formula	symmetry	case	functional	remark	result	experiment
Mn<sub>2</sub>VSi	F-43m	-	PBEsol	doubtful	volume 11.4 Å³/atom	-
Ti<sub>2</sub>PdIrSiGe	P2<sub>1</sub>	2/2 superlattice	PBEsol	-	volume 14.7 Å³/atom	-
rock-salt PbSe	Fm-3m	-	PBEsol	-	bulk modulus 54 GPa	bulk modulus 54.1 GPa (298 K)
TaNbCSe2	-	sheet	v2-sregTM	-	calculated band gap 0.00 eV	-